{"compound": "gas-phase dissociative ionization e⁻ + GeH3(iBu) → GeH2(iBu) + H⁺ + 2 e⁻", "method": "CCSD(T)//ωB97X-D3(BJ)", "remark": "not checked against measurements", "0 K thermochemical limit for the reaction [eV]": 17.21}
{"compound": "bond-breaking step that turns adsorbed CO₂ into adsorbed CO plus oxygen adatom on Al/Sc-terminated Al₃Sc(111)", "method": "r²SCAN+rVV10//rev-vdW-DF2", "remark": "not checked against measurements", "ΔE_rxn (species adsorbed separately) [eV]": -1.35}
{"compound": "GeHI₂⁺ + H + 2e⁻ channel in electron ionization of gaseous GeH₂I₂", "method": "ωB97M-V//ωB97X-D3(BJ)", "remark": "not checked against measurements", "0 K thermochemical limit for the reaction [eV]": 10.83}
{"compound": "amorphous indium gallium zinc oxide with an atomic ratio of In:Ga:Zn = 3:1:2", "system": "O atom (bonded to 2 In and 2 Ga at 1.91 to 2.43 Å), melt-quench model no. 7, without defects", "method": "HSE06 on r²SCAN geometries", "remark": "such values missed their lab check; a learned potential made the glass", "¹⁷O quadrupole coupling constant (C_Q) [MHz]": 4.77}
{"compound": "a free-standing (110) film of 2 cation layers cut from rutile (P42/mnm) TiO2", "system": "bare", "method": "r²SCAN+rVV10", "remark": "the same calculation in HSE06 missed its lab check; the k-mesh can miss a band edge", "ionization energy from the bulk VBM averaged over both surfaces [eV]": 7.13}
{"compound": "hydrogen-terminated silicon (110) with one hydrogen atom on every surface atom", "system": "band of the bend of SiH bonded to three Si (4 modes per cell) at the reacting site after the step Si-H* + SiMe3(NMe2) → Si-SiMe3* + HNMe2, supercell cross-section 1.3 nm²", "method": "GGA-PBEsol", "remark": "the product may have lower forms", "intensity-weighted centroid of the harmonic frequencies [1/cm]": 590}
{"compound": "AlEt3 adsorbed on α-cristobalite SiO2(101) with 4.9 Si-CH3 per nm²", "system": "undissociated, 0.61 molecules/nm²", "method": "r²SCAN+rVV10", "Bader charge on the adsorbate (net, positive for electron loss) [e]": 0.00, "vacuum level shift upon adsorption [eV]": 0.17}
{"compound": "gaseous chd⁺", "system": "doublet, cation of: 1,3-cyclohexadiene", "method": "ωB97X-D3(BJ)", "shortest carbon–hydrogen bond length [Å]": 1.094, "max. C-H bond distance [Å]": 1.112, "shortest C–C bond length [Å]": 1.389, "longest bond distance R(C–C) [Å]": 1.531}